NbSiC2 (space group P63mc, No. 186), at 4 GPa by DFT (r2SCAN) → theoretical VBM–CBM gap 0.00 eV